First-principles data

According to r2SCAN meta-GGA, Mo6NbTa [P4/mmm, no. 123] (+1% equibiaxial strain in (100)) (remark: without LO-TO splitting) has a maximum zone-center phonon frequency (no LO-TO splitting) of 257 1/cm. According to r2SCAN+rVV10, W2ZrS5Se [Cm, no. 8] (+0.75% equibiaxial strain in (001)) (remark: without LO-TO splitting) has a maximum zone-center phonon frequency (no LO-TO splitting) of 426 1/cm.